Simulation summary

gas-phase reaction GeF4(thf) → GeF4 + THF, thf: tetrahydrofuran by PBE0-D3(BJ) => length of the Ge-O bond to the dissociating ligand before dissociation 2.112 Å, total Mayer-Wiberg bond order to the leaving ligand 0.31, relaxed force constant of the breaking bond 58 N/m, net Bader charge on the leaving group in the reactant 0.11 e, vertical electronic dissociation energy (unrelaxed fragments) 117 kJ/mol
gas-phase reaction GeCl2(thf) → GeCl2 + THF, thf: tetrahydrofuran by PBE0-D3(BJ) => length of the Ge-O bond to the dissociating ligand before dissociation 2.157 Å, total Mayer-Wiberg bond order to the leaving ligand 0.37, relaxed force constant of the breaking bond 58 N/m, net Bader charge on the leaving group in the reactant 0.07 e, vertical electronic dissociation energy (unrelaxed fragments) 90 kJ/mol
gas-phase reaction Ge(NMe2)2(OiPr)2 → Ge(NMe2)2(OiPr) + OiPr by PBE0-D3(BJ) => length of the Ge-O bond to the dissociating ligand before dissociation 1.772 Å, total Mayer-Wiberg bond order to the leaving ligand 0.74, relaxed force constant of the breaking bond 365 N/m, net Bader charge on the leaving group in the reactant -0.65 e, vertical electronic dissociation energy (unrelaxed fragments) 397 kJ/mol
gas-phase reaction GeMe(OH)3 → GeMe(OH)2 + OH by PBE0-D3(BJ) => length of the Ge-O bond to the dissociating ligand before dissociation 1.769 Å, total Mayer-Wiberg bond order to the leaving ligand 0.78, relaxed force constant of the breaking bond 374 N/m, net Bader charge on the leaving group in the reactant -0.65 e, vertical electronic dissociation energy (unrelaxed fragments) 452 kJ/mol